{"formula": "(11-20)-oriented Ir3Ca5O12 surface", "sg": "P-62m", "case": "outermost layer 2 Ca, subsurface 2 O and O", "xc": "DFT-r2SCAN", "WF [eV]": 2.4}
{"formula": "(20-1)-oriented CoAgTe4 surface", "sg": "C2/m", "case": "outermost layer a half-occupied layer of Te, subsurface Te and Co", "xc": "r2SCAN+rVV10", "WF [eV]": 4.6}
{"formula": "(0001)-oriented Al4Ti8CO3 surface", "sg": "P-3m1", "case": "outermost layer a half-occupied layer of O, subsurface Ti, Al, Ti, O, Ti, Al and Ti", "xc": "DFT-r2SCAN", "WF [eV]": 4.6}
{"formula": "TiCuB", "sg": "Cmcm", "case": "(010) surface, ending in Cu over Cu", "xc": "DFT-r2SCAN", "WF [eV]": 3.8}
{"formula": "YPdIn", "sg": "P-62m", "case": "(11-20) surface, ending in Y over 3 Pd", "xc": "DFT-r2SCAN", "WF [eV]": 3.7}
{"formula": "(101)-oriented Os2HoSi2 surface", "sg": "I4/mmm", "case": "outermost layer Os, subsurface Si", "xc": "DFT-r2SCAN", "WF [eV]": 4.8}
{"formula": "(01-12)-oriented Ir3Ca2O8 surface", "sg": "R-3m", "case": "outermost layer a half-occupied layer of Ir, subsurface O", "xc": "DFT-r2SCAN", "WF [eV]": 4.7}
{"formula": "Y4GaCBi", "sg": "Cmcm", "case": "(001) surface, ending in half a plane of Y over Y2GaCBi", "xc": "DFT-r2SCAN", "WF [eV]": 2.1}
{"formula": "(001)-oriented Rh2YSi2 surface", "sg": "I4/mmm", "case": "outermost layer Y, subsurface Si", "xc": "DFT-r2SCAN", "WF [eV]": 2.8}
{"formula": "Rh2B", "sg": "Pnma", "case": "(112) surface, ending in B over B and Rh", "xc": "DFT-r2SCAN", "WF [eV]": 5.0}
{"formula": "(021)-oriented Ir3La2Ge5 surface", "sg": "Ibam", "case": "outermost layer Ir3La2Ge5, subsurface Ir3La2Ge5", "xc": "DFT-r2SCAN", "WF [eV]": 4.0}
{"formula": "(001)-oriented NiLa3 surface", "sg": "Pnma", "case": "outermost layer Ni, subsurface La", "xc": "DFT-r2SCAN", "WF [eV]": 2.9}
{"formula": "(10-11)-oriented In3Sr9O2 surface", "sg": "P-3m1", "case": "outermost layer Sr6O2, subsurface Sr", "xc": "DFT-r2SCAN", "WF [eV]": 2.8}
{"formula": "(100)-oriented Pt6Ca2B surface", "sg": "Fm-3m", "case": "outermost layer Ca2Pt2, subsurface Pt4B", "xc": "DFT-r2SCAN", "WF [eV]": 3.5}
{"formula": "(001)-oriented FeB-type MnB surface", "sg": "Pnma", "case": "outermost layer MnB, subsurface MnB", "xc": "DFT-r2SCAN", "WF [eV]": 4.7}
{"formula": "ErMn2", "sg": "P63/mmc", "case": "(10-11) surface, ending in Er over Er and 2 Mn", "xc": "DFT-r2SCAN", "WF [eV]": 2.7}
{"formula": "(110)-oriented Y3Ge7 surface", "sg": "Cmmm", "case": "outermost layer Ge, subsurface Ge and Ge", "xc": "DFT-r2SCAN", "WF [eV]": 4.7}
{"formula": "(100)-oriented In2RhLi surface", "sg": "Fm-3m", "case": "outermost layer a half-occupied layer of In, subsurface LiRh", "xc": "DFT-r2SCAN", "WF [eV]": 3.6}
{"formula": "(111)-oriented IrFe3 surface", "sg": "Fm-3m", "case": "outermost layer Fe, subsurface Ir", "xc": "DFT-r2SCAN", "WF [eV]": 4.3}
{"formula": "(001)-oriented Pd3Y4Si surface", "sg": "Pmm2", "case": "outermost layer Y, subsurface Pd, Pd, Y, Y and Si", "xc": "DFT-r2SCAN", "WF [eV]": 3.0}
{"formula": "NdRu2Ge2", "sg": "I4/mmm", "case": "(001) surface, ending in Nd over Ge", "xc": "DFT-r2SCAN", "WF [eV]": 2.2}
{"formula": "Sr2Ni3CuSi2", "sg": "P3m1", "case": "(10-10) surface, ending in SrNiCu over 2 Si", "xc": "DFT-r2SCAN", "WF [eV]": 3.1}
{"formula": "(110)-oriented YbB6 surface", "sg": "Pm-3m", "case": "outermost layer 2 B, subsurface 2 B", "experiment": "YbB6 (Pm-3m): work function = 3.13 eV (Richardson constant 2.5 A/cm2K2)", "xc": "DFT-r2SCAN", "WF [eV]": 5.4}
{"formula": "(111)-oriented CsCl-type HgLi surface", "sg": "Pm-3m", "case": "outermost layer Li, subsurface Hg", "xc": "DFT-r2SCAN", "WF [eV]": 2.8}